Computed values

CsHgCl3 (space group No. 140) by r2SCAN+rVV10 => calculated band gap 0.83 eV
Zr2Al (space group No. 141) by DFT-r2SCAN => calculated band gap 0.00 eV [experimental value: Zr2Al (phase not stated): band gap 0 eV (metallic, no gap)]
CsCuSe3 (space group No. 15) by DFT-HSE06 => calculated band gap 1.07 eV
Ba2CaGe2O7 (space group No. 113) by r2SCANh => calculated band gap 5.03 eV
AgSH (space group Ama2) by DFT-HSE06 => calculated band gap 2.08 eV
CeVB4 (space group No. 191) by DFT-r2SCAN => calculated band gap 0.00 eV
AgAlSiTe4 (space group No. 82) by DFT-HSE06 => calculated band gap 1.96 eV
CrRe2O6 (space group No. 136) by DFT-r2SCAN => calculated band gap 0.00 eV
CdRh2Se4 (space group No. 227) by DD-r2SCANH with spin-orbit coupling => calculated band gap 0.99 eV
L-SbOF (space group No. 62) by DFT-HSE06 => calculated band gap 4.21 eV
Ra2BiInO5 (space group Cc) by DFT-HSE06 => calculated band gap 1.55 eV
Mg(BH4)2 (space group No. 164) by DFT-HSE06 => calculated band gap 5.97 eV